First-principles data

Formula, Space group, Case, measured, Functional, Remark, Result
ordered Cd0.5Zn0.5Se, "R3m, no. 160", "(11-20) surface, d_slab = 8.3 Å", -, DFT (PBE), doubtful: it includes the strain energy of another functional's geometry, surface energy 0.23 J/m2
OsSSb, "P21/c, no. 14", "(001) surface, d_slab = 11.6 Å", -, DFT (PBEsol), -, work function 4.64 eV
OsPZr, "P-62m, no. 189", "Ta_Zr defect, with 11.1% tantalum", -, DFT (PBEsol), -, density of states within about 0.4 eV of the Fermi level 0.435 states/eV per atom
BCCuRu, "Amm2, no. 38", "(010) surface, d_slab = 7.0 Å", -, rev-vdW-DF2, doubtful: it includes the strain energy of another functional's geometry, surface energy 2.00 J/m2
LaNi2Ge2, I4/mmm, "Pt substituting for Ni, 1 in 10", -, DFT (PBE), -, density of states within about 0.4 eV of the Fermi level 0.696 states/eV per atom
ordered Ba0.5Ca0.5, "Pm-3m, no. 221", -, -, PBEsol+D3(BJ), -, density of states within about 0.2 eV of the Fermi level 1.663 states/eV per atom; mean Fermi velocity 2.527 10⁵ m/s
ordered W0.5Mo0.5O3, "Amm2, no. 38", -, -, HSE06@PBE, -, calculated band gap 1.81 eV
Al4N6ScY, "Cm, no. 8", "S_N defect (next to 3 Al and 1 Sc), 1 out of 18", -, DFT (PBE), doubtful, net spin moment of the cell 0.330 μB; largest spin moment on one atom 0.065 μB
ordered YOBr0.25Cl0.75, "I4mm, no. 107", -, -, DFT (PBE), -, electron effective mass 0.65 m_e
SnGeSSe, R3m, "(11-20) surface, 8.0 Å film", -, DFT-LDA, -, electron affinity 4.20 eV
Mg2S3Te3Zn4, "Cm, no. 8", -, -, DFT (r2SCAN), doubtful, mean electronic relative permittivity 5.828; long-wavelength refractive index (mean over directions) 2.414
CaF2, Pnma, "(010) surface, 5.3 Å film", CaF2 (Fm-3m): surface energy 0.45 J/m² (298 K), PET-MAD-S 1.6 (machine-learned potential), -, surface energy 0.75 J/m2